Simulation summary

beta-SiC, N_C-V_Si pair, 3C polytype, charge 0, spin 3/2, about C3v symmetry, nucleus: Si with 4 C at 1.84 to 1.90 Å, 1.84 Å from the atom with the most spin, mean of 6 alike by HSE06 (remark: a state with opposed spins is lower; not HSE06's ground state; the isotropic part lacks core polarization) -> ²⁹Si Fermi contact term 11.0 MHz, anisotropic ²⁹Si hyperfine constant b (A∥ = a + 2b) 0.19 MHz
breakup of the free negative ion GeF2Br⁻ into GeF2 and Br⁻ fragments by ωB97M-V//ωB97X-D3(BJ) (remark: not checked against measurements) -> E_diss at 0 K 1.56 eV
perovskite polymorph of SrTiO3, (001) film at +0.5% biaxial strain, space group Ima2, pseudocubic axes a ≤ b, single domain at 0 K and fixed strain by r²SCAN+rVV10 with PBEsol's Born charges and ε∞ (remark: this method missed its lab check; the cell is polar, so this may be a frozen ferroelectric's response; its symmetry isn't settled; omits the quantum motion that keeps real SrTiO3 non-polar) -> cross-plane relative permittivity εr from the D–E chord between ±1 MV/cm 192, out-of-plane ΔP at 1 MV/cm 16.89 μC cm⁻², ESD (1 MV/cm, field normal to film) 6.04 J/cm³
amorphous In-Zn-O with In:Zn = 1:5, Zn atom (bonded to 4 O; 3.45 Å from the defect) at interstitial H (charge +1; as a hydroxyl; nearest metals Zn at 2.5 Å, Zn at 2.5 Å, Zn at 2.6 Å, Zn at 2.7 Å and Zn at 2.8 Å) by r²SCAN (remark: such values missed their lab check; a learned potential made the glass; includes a lasting rearrangement of the glass) -> ⁶⁷Zn quadrupolar coupling constant C_Q -13.4 MHz, electric-field-gradient (EFG) asymmetry η 0.76
Gd,F-codoped polar orthorhombic ZrO2 (Pca2₁) with Gd on 6.25% of cation sites and F on 3.12% of anion sites, unstressed, one Zr30Gd2O62F2 special quasi-random structure, single-domain, long axis labelled 1, positive 3 along the polarization relative to the fluorite parent phase by PBEsol (remark: not checked against measurements) -> d33 piezoelectric coefficient -2.4 pm/V, d31 piezoelectric coefficient -2.4 pm/V, d32 piezoelectric coefficient -2.7 pm/V, d15 piezoelectric coefficient -3.0 pm/V, d24 piezoelectric coefficient 10.4 pm/V, d33,f with in-plane substrate clamping, along c -4.10 pm/V
bare Si(100), with buckled dimers (p(2×2)), Si atom (bonded to 4 I) of intact adsorbed SiI4, coverage 0.85 per nm² by r²SCAN on r²SCAN+rVV10 geometries (remark: at best metastable, as a reacted form is lower) -> ground-state partial charge on Si from Bader analysis 1.67 e
2H-WSe2 (P63/mmc, #194), La_W defect by r²SCAN+rVV10 with HSE06 band edges (remark: this method missed its lab check) -> highest stable charge state 0.00 e
isolated neutral Br–Kr atom pair, lowest electronic state identified by scalar-relativistic r²SCAN -> ε_HOMO(R = 2.2 Å) -5.44 eV, ε_HOMO(R = 2.4 Å) -6.52 eV, ε_HOMO(R = 2.6 Å) -7.19 eV, ε_HOMO(R = 2.8 Å) -7.31 eV, ε_HOMO(R = 3 Å) -7.43 eV
amorphous Al2O3 with 7.2 OH groups/nm², F atom (in a molecule with no bond to the surface; bonded to S; F-S 1.57 Å) of intact adsorbed SF4, coverage 0.90 × 10¹⁴ cm⁻² by r²SCAN ΔSCF on r²SCAN+rVV10 geometries (remark: not checked against measurements; one small patch, and a learned potential made the glass; the surface is metastable, as it has a lower form; partly dissociated, with a bond stretched by over 18%; at best metastable, as a reacted form is lower; less sure, as electrons probably drifted into a level that the hole pulls down) -> ΔEb(F 1s) relative to the S-bound F site in an isolated SF4 molecule (1.66 Å from its non-H neighbor) 1.20 eV, final-state (screening) part of the F 1s shift (relative to F bonded to S in gaseous SF4, 1.66 Å from its heavy neighbour) -1.17 eV
clean tungsten (110) surface, HfI4 adsorbed on a full inhibitor layer of butylphosphonic acid (bound by BuPO3H2 → PC4H10O3* + ½ H2; 5.4 per nm²), 1.48 nm² periodic slab, gas held at 10 Pa by transition-state theory on optB88-vdW//r²SCAN+rVV10 (remark: not checked against measurements; with estimated vibrations) -> log10 of the equilibrium site occupancy (fraction of sites) by the intact molecule at 250 °C, neglecting reactions -7.4
TiN(100) slab, initially bare, with Br surface coverage of 5.6 atoms per square nanometre, surface unit cell of 0.71 nm² by r²SCAN+rVV10 -> mean net atomic charge (Bader) before modification, surface Ti that gains 1 added Br neighbors 1.84 e, mean QTAIM (Bader) atomic charge of surface Ti in the modified surface, 1 added Br attached 1.97 e, average backbond length to N before the modification for surface Ti bound to 1 of the added Br (intact backbonds only) 2.092 angstrom, ⟨d(Ti–N)⟩ of the intact back bonds after modification for surface Ti bonded to 1 of the added Br atoms 2.149 angstrom
amorphous SiO2 with 4.1 OH/nm², bis(ethylcyclopentadienyl)ruthenium adsorbed on a full inhibitor layer of HCOOH (bound by HCOOH + OH* → CHO2* + H2O; 4.1 per nm²), less one molecule per cell,, 1.45 nm² surface unit cell by transition-state theory on HSE06-D3(BJ)//r²SCAN+rVV10 (remark: not checked against measurements; one patch of a glass that a learned potential made; the slab has a lower form; with estimated vibrations) -> activation energy of non-dissociative desorption at 250 °C (Arrhenius) 0.79 eV, log10 of the rate constant for non-dissociative desorption in s⁻¹ at 150 °C 8.8, log10 of the rate constant for non-dissociative desorption in s⁻¹ at 250 °C 10.6, log10 of the rate constant for non-dissociative desorption in s⁻¹ at 350 °C 11.9
amorphous multicomponent oxide with In, Ga and Zn cations in a mole ratio of 10:1:1, O atom (neighbours In at 2.02 Å (which has 5 O), In at 2.04 Å (5 O), In at 2.15 Å (4 O); 3.19 Å from the defect) at an O vacancy (charge 0; the missing O was bonded to 2 In and 1 Ga; nearest metals In at 1.7 Å, In at 1.8 Å, Ga at 2.2 Å, In at 3.6 Å and Zn at 3.8 Å) by HSE06 on r²SCAN geometries (remark: such values missed their lab check; a learned potential made the glass; it may ionize in a larger cell) -> C_Q(¹⁷O) 4.72 MHz, electric-field-gradient (EFG) asymmetry η 0.42
Ge, Cu_Ge defect, spin magnetic moments of 1 and 0 μB in charge states -2 and -3, respectively by DD-r²SCAN (remark: such barriers missed their lab check, and real ones can be far lower) -> electron capture barrier Eb (classical, CCD, initial charge state q = -2) 0.01 eV, Marcus activation energy for electron capture by the defect in charge state -2 0.01 eV, Marcus barrier height for hole trapping at the defect with charge -3 1.06 eV
N on O's site in amorphous In-Ga-Zn oxide (In:Ga:Zn = 5:1:6), at an O site originally bonded to In at 2.03 Å, Zn at 2.05 Å, In at 2.09 Å, Zn at 2.44 Å, Fermi level at the conduction band minimum, against ½N2 and ½O2 by DD-PBE0 (remark: a learned potential made the glass; not checked against measurements, and a related check on crystals missed; a single hole may be bound too weakly; one site in one model) -> charged-state formation energy (q = 0) 4.90 eV
the Σ5 (310)[001] symmetric tilt grain boundary in CsCl-type NiAl by r²SCAN -> distance from the center of the largest interstitial hole to the nearest nucleus 2.18 angstrom
gas-phase reaction Ti(N(CH3)2)3Cp → Ti(N(CH3)2)2Cp + N(CH3)2 by a collision-limit estimate on PBE0-D3(BJ) with Lindemann falloff (remark: not checked against measurements) -> log10 of an upper bound on the rate constant in s⁻¹ at 300 °C, in 100 Pa of N2 -3.1
C (Fd-3m, #227), Rh_C defect, q = +1 by HSE06 (partly with r²SCAN force constants) + T-matrix (remark: not checked against measurements; from a small supercell, whose images affect the defect strongly) -> resonance frequency for phonon scattering 6.1 THz
amorphous InGaZnO4 generated with a cooling rate of 3 K/ps, O atom (bonded to 2 Ga and 1 Zn; 2.99 Å from the defect) at interstitial H (charge -1; as a hydroxyl; nearest metals Ga at 2.4 Å, Zn at 2.5 Å, Ga at 2.5 Å, Zn at 2.7 Å and Zn at 2.8 Å) by HSE06 on r²SCAN geometries (remark: such values missed their lab check; a learned potential made the glass; it may ionize in a larger cell; metals trap two of the electrons, and in HSE06 such forms are almost never as stable as charge +1; includes a lasting rearrangement of the glass) -> C_Q(¹⁷O) 5.59 MHz
CCHCHC* → 2 CHC* on Ru(10-11) by optB88-vdW//rev-vdW-DF2 (remark: not checked against measurements) -> ΔEr (each adsorbed species calculated separately) 0.28 eV
Ti-substituted Hf0.5Zr0.5O2 (monoclinic, P21/c) with a Ti cation fraction of 6.25%, coherent with the (001) plane of the polar phase at +2% biaxial strain, in its own most stable orientation, one SQS supercell (Hf15Zr15Ti2O64) by r²SCAN+rVV10 -> Bader charge of Ti (average) 2.35 e, Bader charge of Hf (average) 2.72 e, Bader charge of Zr (average) 2.68 e, Bader charge of O (average) -1.34 e
first reaction intermediate formed when the HF2⁻ ion cleaves the In-As bond of In(OH)2(H2O)-AsH2 (a model cluster for InAs) in aqueous solution, 3 further explicit waters, etchant at 1 mol/L, a path on which the metal first binds the new group; at this point: with the bond whole and a new group other than water on the metal by B3LYP-D4/C-PCM -> d(In–As) for the bond to the leaving group 2.585 angstrom, In–F bond distance (new bond) 2.086 angstrom, angle between the newly bound group and the leaving group at the reaction center 116 deg
prereaction complex for MoO2Br2(g) + SiH(OSiH3)3(g) → MoH(O)2Br(g) + SiBr(OSiH3)3(g), singlet; second reactant: a molecular model of a hydride; surface modeled: silica by PBE0-D3(BJ)//ωB97X-D3(BJ) (remark: not checked against measurements) -> enthalpy at 298 K with respect to the infinitely separated reactants -26.6 kJ mol⁻¹
fluorine-doped silicate glass (SiOF) with 7 at% F (Si36F8O68 supercell), reaction Si-F + HCl → Si-Cl + HF of one molecule with one Si-F bond, at one 1.58 Å bond picked as typical, with the attacked Si bonded to F at 1.58, O at 1.60, O at 1.60 and O at 1.63 Å, and the leaving F to 1 Si, before the molecule comes by r²SCAN+rVV10 (remark: the glass is a bond-switching model) -> Bader charge on the attacked Si atom 3.27 e, net Bader charge on the departing F -0.84 e
MoBr4* → MoBr3* + Br* on the Si-terminated Mo3Si(110) surface by rev-vdW-DF2 (remark: this method missed its lab check; it probably has a faster way to split) -> activation energy from the adsorbed reactant 0.17 eV, energy of the activated complex relative to the reactant in the gas phase -3.44 eV
β-Si3N4, C_N-P_Si pair, lowest-energy configuration for each charge state by HSE06 (remark: not checked against measurements) -> lowest principal value of the force dipole tensor at defect charge q = 0 (positive when it dilates the crystal) -3.5 eV, P2 (q = 0), elastic dipole tensor eigenvalue with P1 ≤ P2 ≤ P3 (positive for expansion) 0.8 eV, highest principal component of the elastic dipole tensor, P_max (charge state 0, positive for expansion of the host) 2.7 eV
gaseous Ta(NtBu)H, name: (tert-butylimido)hydridotantalum by r²SCAN-D4//ωB97X-D3(BJ) (remark: not checked against measurements; a ground state's spin is unsure; lacks the spin-orbit correction) -> IE_v 6.62 eV, adiabatic ionization energy (AIE) 6.53 eV, vertical electron affinity EA_v 0.77 eV, electron affinity (adiabatic) 0.84 eV
Si-substituted Pca2₁ Hf0.5Zr0.5O2, 9.38% of cation sites, unstressed, one Zr15Hf14Si3O64 special quasi-random structure, single-domain, long axis labelled 1, positive 3 along the polarization relative to the fluorite parent phase by LDA (remark: not checked against measurements) -> elastic stiffness coefficient c44 (Voigt notation) 79 GPa, elastic stiffness coefficient c55 (Voigt notation) 67 GPa, elastic stiffness coefficient c66 (Voigt notation) 107 GPa
regular Si-Si bond with added 2 H near the interface of SiO2 on Si(001), at a depth of 0.2 Å in amorphous SiO2 from interface 2 by HISS (remark: one site in one model; not checked against measurements) -> energy required to remove 2 H as free atoms, with the charge staying at 0 4.10 eV, binding energy (positive if bound) relative to 2 free H atoms (Fermi level at the VBM of Si) 4.10 eV, binding energy (positive if bound) relative to 2 free H atoms (Fermi level at mid-gap of Si) 4.10 eV, binding energy (positive if bound) relative to 2 free H atoms (Fermi level at the CBM of Si) 4.10 eV
dissociative (e,2e) ionization of gas-phase Mo(CO)2(N2) to N2⁺ and neutral Mo(CO)2 by r²SCAN-D4//ωB97X-D3(BJ) (remark: not checked against measurements; a ground state's spin is unsure) -> thermochemical reaction threshold ΔE(0 K) 17.07 eV
the reaction Al(CH3CH(CH2)CH3)(CH2CHCH2)* → Al(CH3CH(CH2)CH3)* + CH2CHCH2* on Al/Co-terminated CoAl(110) by RPBE//rev-vdW-DF2 -> activation energy from the adsorbed reactant 0.19 eV
GaLa3Br3 (Pm-3m, #221), geometry optimized at the r²SCAN level by HSE06 (remark: without dispersion, so weakly bound layers or chains may lie too far apart) -> average carrier speed at the Fermi level 7.22 ×10⁵ m/s